HSE06 on r²SCAN geometries gives an O atom (bonded to 1 In, 1 Ga and 1 Zn; 3.77 Å from the defect) at interstitial H (charge -1; as a hydroxyl; nearest metals Ga at 2.3 Å, Zn at 2.5 Å, Ga at 2.7 Å, Ga at 2.8 Å and Zn at 3.0 Å) in InGaZnO4 in a low-density amorphous state at 4.75 g/cm³ (remark: such values missed their lab check; a learned potential made the glass; it may ionize in a larger cell; metals trap two of the electrons, and in HSE06 such forms are almost never as stable as charge +1; includes a lasting rearrangement of the glass) a nuclear quadrupole coupling constant C_Q of ¹⁷O of 6.35 MHz.